DFT results

Within HSE06-D3(BJ)//r2SCAN+rVV10, the reaction Sc* + 3 F* + 2 SiCl4(g) → Sc vacancy + ScFCl2(g) + 2 SiFCl3(g) at a top Sc atom (originally bonded to 6 F) on ScF₃(100) surface at a six-coordinate site (1.62 nm² cell) (remark: r2SCAN+rVV10 missed its lab check on which materials etch; includes a rearrangement of the surface; the vacancy's form may be peculiar to r2SCAN+rVV10) is found to have an overall reaction energy, normalized per atom removed of 4.34 eV.
Within r2SCAN-D4/SMD//B3LYP-D4 with no outer waters, the aqueous conversion of [Ni(C2HO4)(H2O)5]⁺ (octahedral, triplet, ligand bound by 1 carboxyl O, protonated at carboxyl O) to [Ni(C2HO4)(H2O)4]⁺ (octahedral, triplet, ligand bound by 2 carboxyl O, protonated at carboxyl O) (balanced by liquid water; ligand, in any protonation state: oxalate) (remark: not checked against measurements) is found to have a standard free energy change ΔG° at 25 °C of 0.9 kJ/mol.